Calculated properties

Q: What does transition-state theory on HSE06-D3(BJ)//r2SCAN+rVV10 with a ωB97M-V cluster correction give for the reaction Br* + H* → HBr(g) (recombinative desorption) at the two atoms of one dimer (Ge-Br and Ge-H) on Ge(001)-(2×1):Cl surface, apart from the reacting sites (surface supercell of 2.56 nm²) (remark: r2SCAN+rVV10 missed its lab check on barriers; the products lie above the transition state)?
A: The log10 of the rate constant of crossing the barrier in s⁻¹ (300 °C) is -1.9, the log10 of the rate constant of crossing the barrier in s⁻¹ (400 °C) is 0.3 and the log10 of the rate constant of crossing the barrier in s⁻¹ (500 °C) is 2.0.

Q: What does PBE0-D3(BJ) on r2SCAN+rVV10 geometries give for one NH3 molecule in borosilicate glass with an atomic ratio B:Si = 4:15 (modeled as Si₃₀B₈O₇₂) (at one cell's bottleneck, in a ring of 8 Si, 2 B and 10 O atoms, centred 2.02 Å from the nearest atom of the undisturbed glass, closest contact H to O 2.28 Å) (remark: not checked against measurements; the glass is a bond-switching model)?
A: The barrier to permeation (highest point of the easiest path through the glass, relative to the free gas) is 0.00 eV and the barrier to diffusion (highest point of the easiest path through the glass, relative to the lowest site) is 1.06 eV.

Q: What does r2SCAN on HSE06 geometries give for a defect pair of a substitutional Mg atom and a substitutional Ge atom in diamond (carbon) (charge -1, spin 1/2, about Cs symmetry, nucleus: Mg with 9 C at 1.81 to 2.22 Å and 1 Ge at 2.25 Å, part of the defect, 1.81 Å from the atom with the most spin)?
A: The quadrupole coupling eQVzz/h of ²⁵Mg is -17.3 MHz and the net spin on the atom (in its Voronoi cell) is 0.020 electrons.

Q: What does DD-r2SCAN give for Ti on Hf's site next to interstitial N in monoclinic HfO2 (P21/c) (net spin 1 μB at charge +2 and 0 μB at charge +1) (remark: a lower electronic state was found; such values missed their lab check)?
A: The vertical emission energy if radiative (electron capture at charge +2) is 1.83 eV and the vertical photoionization energy (electron release from charge +1) is 6.10 eV.

Q: What does r2SCAN ΔSCF on r2SCAN+rVV10 geometries give for a C atom (bonded to H, O and 2 C; one of 4 alike) of intact adsorbed Hf(OiPr)4 on amorphous Al2O3 with 7.2 OH per nm² (coverage 0.45 per nm²) (remark: not checked against measurements; one small patch, and a learned potential made the glass; the surface is metastable, as it has a lower form)?
A: The core-level C 1s binding-energy shift (relative to C bonded to H, O and 2 C in gaseous Hf(OiPr)4) is -0.81 eV, the initial-state part of the C 1s shift (relative to C bonded to H, O and 2 C in gaseous Hf(OiPr)4) is 0.01 eV and the final-state (screening) part of the C 1s shift (relative to C bonded to H, O and 2 C in gaseous Hf(OiPr)4) is -0.82 eV.

Task: estimate the DD-PBE0 on HSE06 geometries result for a defect pair of a missing O atom and a substitutional Ti impurity at the Hf site in hafnon (hafnium silicate) (charge -2, spin 1, about Cs symmetry, nucleus: O with 1 Si at 1.58 Å and 1 Hf at 1.99 Å, 2.89 Å from the atom with the most spin).
Answer: isotropic ¹⁷O hyperfine coupling a -4.12 MHz, axial ¹⁷O hyperfine coupling b (A∥ = a + 2b) -0.87 MHz, quadrupole coupling eQVzz/h of ¹⁷O -3.69 MHz and net spin on the atom (in its Voronoi cell) 0.013 electrons

Q: What does rev-vdW-DF2 give for an AlH(CH₃) adsorbate on Al-terminated Al₃Ti(110) bearing 6.4 I atoms nm⁻² (A = 1.4 nm²) (remark: a pose with a barely broken bond is lower; an adsorbed state may be short-lived; the layer has a lower arrangement that the search missed)?
A: The shortest bond from adsorbate H to surface Al is 1.82 Å, the Al-C bond length within the adsorbate is 1.95 Å, the C-H bond length within the adsorbate is 1.10 Å and the Al-H bond length within the adsorbate is 1.65 Å.

Q: What does r2SCAN on HSE06 geometries give for a substitutional Pt impurity at the Si site in zinc-blende silicon carbide (3C polytype, charge -1, spin 3/2, about Td symmetry, nucleus: C with 4 Si at 1.88 to 1.89 Å, 3.62 Å from the atom with the most spin, mean of 12 alike)?
A: The net spin on the atom (in its Voronoi cell) is 0.008 electrons.

Task: estimate the r2SCAN molecular dynamics result for the recoil ejection of SO from the surface of monolayer of MoS2, then modified (S replaced by 2 O: 2.9 per nm²) (2.449 eV recoil of SO as a whole along the outward surface normal, 2 S-O bonds to the surface, S 0.87 Å below the highest atom, 1.40 nm² cell, 0 K, single trajectory, departing fragment = kicked atoms plus any ligands still attached, minus any atoms that broke away) (remark: may be off, as the trajectory didn't conserve energy well).
Answer: magnetic moment within the departing fragment's atomic spheres (at 469.8 fs) 0.00 μB and magnetic moment within the departing fragment's atomic spheres (at 556.8 fs) 0.00 μB

Task: estimate the HSE06 on r2SCAN geometries result for an In atom (bonded to 6 O at 2.17 to 2.26 Å) in amorphous In-Ga-Zn oxide (In:Ga:Zn = 4:1:1) (defect-free, quenched sample 5) (remark: such values missed their lab check, which had only other elements; a learned potential made the glass).
Answer: quadrupole coupling C_Q of ¹¹⁵In 84 MHz

Q: What does G0W0@ωB97X-D3(BJ)//ωB97X-D3(BJ) give for gaseous Cr(CO)4(PMe3) (name: tetracarbonyl(trimethylphosphine)chromium) (remark: not checked against measurements)?
A: The binding energy of occupied level 13 (counted from the highest, with levels of like energy grouped) is 15.0 eV, the binding energy of occupied level 14 (counted from the highest, with levels of like energy grouped) is 15.3 eV, the binding energy of occupied level 15 (counted from the highest, with levels of like energy grouped) is 15.4 eV, the binding energy of occupied level 16 (counted from the highest, with levels of like energy grouped) is 15.5 eV, the binding energy of occupied level 17 (counted from the highest, with levels of like energy grouped) is 15.6 eV and the binding energy of occupied level 18 (counted from the highest, with levels of like energy grouped) is 16.0 eV.

Task: estimate the r2SCAN+rVV10//rev-vdW-DF2 result for the reaction Ni(CH2CHCH2)(Cp)* → Ni(CH2CHCH)(Cp)* + H* on Ni-terminated δ-Ni2Si(100) (axes b < a < c) precovered with 1.9 CH2CHCH2 per nm² (A = 1.05 nm²) (remark: the same calculation in rev-vdW-DF2 missed its lab check on clean surfaces' barriers; the layer rearranges into a higher form than its reference, and a lower one may exist; an adsorbate's ring lies on the surface, and has nearly left its metal).
Answer: activation barrier from the adsorbed reactant 0.77 eV

Q: What does r2SCAN meta-GGA give for ZnTe (F-43m) at a substitutional N doping level of 5.6×10²⁰ cm⁻³ (Te-site dopant fraction x = 3.12%) (non-SOC calculation, ordered array of charge-neutral dopants, undoped r2SCAN+rVV10 cell parameters) (remark: not checked against measurements)?
A: The number of free holes per dopant is 1.

Q: What does harmonic transition-state theory on RPBE//rev-vdW-DF2 give for Ru(CO)₄(a) → Ru(CO)₃(a) + CO(a), RuAl(110), Al/Ru termination (remark: a bond is so stretched that an adsorbate may be little more than its pieces; a ligand is bound by another atom than usual; the barrier may be far too high, as the path may not begin at the reactant's lowest pose; it probably has a faster way to split; the saddle is mainly another motion than the bond's breaking; further bonds break past the saddle)?
A: The log10 of the forward rate constant in s⁻¹ (200 °C) is 12.9, the log10 of the forward rate constant in s⁻¹ (300 °C) is 13.1 and the log10 of the forward rate constant in s⁻¹ (400 °C) is 13.1.

Q: What does r2SCAN+rVV10 with HSE06 band edges give for interstitial Mo in stibnite Sb2S3 (Pnma) (with the pure elements as reservoirs) (remark: a lower state may be missing; not checked against measurements)?
A: The formation energy with Fermi level in mid gap is 0.58 eV and the most stable charge with Fermi level in mid gap is 3 e.

Task: estimate the r2SCAN-D4//ωB97X-D3(BJ) result for the reactant complex of the gas-phase protolysis Rh(C2H4)2(acac) + PH3 → Rh(C2H4)2(PH2) + Hacac (singlet; Hacac: acetylacetone (enol), acac: acetylacetonate) (remark: not checked against measurements).
Answer: enthalpy at 298 K relative to the separated reactants -59.5 kJ/mol

Task: estimate the r2SCAN+rVV10 result for the reaction Zn-O + H2 → Zn-H + H-O of one molecule with one Zn-O bond in InGaZnO₄ (amorphous) (at one 1.97 Å bond picked for a low transition state, with the attacked Zn bonded to 4 O, and the leaving O to 2 Zn and 2 In at angles of 84°, 113° and 166° to the bond, before the molecule comes) (remark: a learned potential made the glass).
Answer: Bader charge of the attacked Zn 1.29 e and Bader charge of the leaving O -1.28 e

Task: estimate the r2SCAN-D4/SMD//B3LYP-D4 result for Ge–Si bond cleavage in Ge(SiH₃)₃-SiH₃ (SiGe cluster model) by OH⁻ and N(CH₃)₄⁺ in aqueous solution (direct reaction with 1 M pre-associated etchant without forming an adduct, 3 extra explicit solvent waters) (remark: this method missed its lab check; in ωB97M-V/SMD it lies below a neighboring minimum, so is no barrier from that side).
Answer: Gibbs energy of the first transition state relative to the separated reactants (Ge-O forms and Ge-Si breaks, 25 °C) 119.7 kJ/mol

Task: estimate the r2SCAN molecular dynamics result for one impact of a neutral 25 eV Ar atom on β-Si₃N₄(0001) with 6.0 Si–H bonds and 6.0 NH groups per nm² (normal incidence, impact parameters 0.10 Å to H (0.6 Å above the surface) and 0.53 Å to N (0.2 Å below), slab at 0 K, depth measured from the topmost host atom, positive inward) (remark: one trajectory, not a mean).
Answer: depth of the projectile (at 42.2 fs) -0.38 Å, depth of the projectile (at 63.5 fs) -0.02 Å, depth of the projectile (at 101.6 fs) -0.78 Å, depth of the projectile (at 130.4 fs) -1.86 Å, depth of the projectile (at 143.7 fs) -2.41 Å and depth of the projectile (at 170.3 fs) -3.55 Å

Q: What does rev-vdW-DF2 give for a monolayer of MgCl₂ sliding over an identically oriented PtSe₂ monolayer from the AbC AbC to the AbC BcA arrangement (atomic planes listed from the bottom, A/B/C for anions, layers strained to share one in-plane unit cell) (remark: not checked against measurements; sensitive to the choice of valence shells)?
A: The interlayer binding energy (in AbC BcA stacking) is 13.61 meV/Å², the sliding barrier (out of AbC BcA stacking) is 12.07 meV per unit cell, the sliding barrier per area (out of AbC BcA stacking) is 1.026 meV/Å², the sliding barrier (out of AbC AbC stacking) is 10.97 meV per unit cell and the peak interlayer shear stress (out of AbC BcA stacking) is 236 MPa.

Q: What does HSE06 hybrid DFT give for N-on-O substitution near the SiO₂/polar GaN interfaces (1.2 Å deep in a-SiO₂ on N-face GaN (0001̄), interface 2, 2 Si neighbours) (remark: one site in one model; includes a wider rearrangement of the stack; not converged with the cell's size; this method missed its lab check)?
A: The vertical level above valence band of GaN (charge +2 to +1) is 1.56 eV, the relaxation energy after the vertical transition (charge +2 to +1) is 1.09 eV, the vertical level above valence band of GaN (charge +1 to +2) is -0.20 eV, the relaxation energy after the vertical transition (charge +1 to +2) is 0.67 eV and the mass-weighted displacement ΔQ between the charge states (+2/+1) is 2.1 amu^½ Å.

Q: What does binary-encounter-Bethe (BEB) theory on Hartree-Fock orbitals with an ωB97M-V threshold give for gaseous MoCp(OMe)2 (name: (cyclopentadienyl)dimethoxomolybdenum) (remark: not checked against measurements; its ionization threshold is unsure)?
A: The total electron-impact ionization cross section at 8 eV is 0.247 Å².

Task: estimate the PBEsol on rescaled r2SCAN geometries result for the B-O interstitial pair in molybdenum (Mo) (Im3̄m) (108-site supercell, pair separation 2.92 Å, 1 common host neighbor, B coordinated by 6 Mo and O by 5 Mo) (remark: not checked against measurements; the interaction reaches far, so further shells and periodic images may matter).
Answer: binding energy (positive if they attract) 0.513 eV

Task: estimate the ωB97M-V/SMD//B3LYP-D4 with 12 explicit outer waters result for the aqueous species Pb(C₂O₄)(OH)(H₂O)₂⁻ (square pyramidal, singlet, ligand bound by 2 carboxyl O; ligand, in any protonation state: oxalate).
Answer: total intrinsic atomic orbital charge on the outer waters -0.35 e